Formula & Symmetry & Theory & Remark & Total magnetic moment per atom [μB per atom] \\
\hline
MnHf7O16 & P1 & r2SCAN0 & the magnetic order is undecided & 0.12 \\
Ni8Sn & I4/mmm & r²SCAN & - & 0.47 \\
Bi4Te5S & Cm & HSE06+D3 & - & 0.00 \\
Nb2CCl2 MXene & P-3m1 & r²SCAN & - & 0.00 \\
CaAg16Mg7Ge8O32 & I-4 & r²SCAN & - & 0.00 \\
HfTiW4 & F-43m & GGA-PBEsol & - & 0.00 \\
TaNb2W2 & Cmcm & GGA-PBEsol & - & 0.00 \\
BaY2MgO5 & Immm & r2SCAN+rVV10 & - & 0.00 \\
beta-PbTeO3 & - & r2SCAN+rVV10 & - & 0.00 \\
NaCuSe & P4/nmm & r2SCANh & - & 0.00 \\
Pd5Sn & Cmme & r²SCAN & - & 0.00 \\
CuMg2Nb2O8 & C2/c & r²SCAN & - & 0.00 \\